Computed values

ZrHfO4 (Cmmm), Ba atom occupying a Hf lattice site, μ_i = μ_i(pure element) for every species | HSE06 (remark: a hybrid suits this metal reservoir poorly; not checked against measurements) | energy of defect formation with the Fermi level at the gap centre: 6.03 eV | defect charge state q (E_F at midgap): -2 e | formation energy at the VBM for charge state -2: 11.38 eV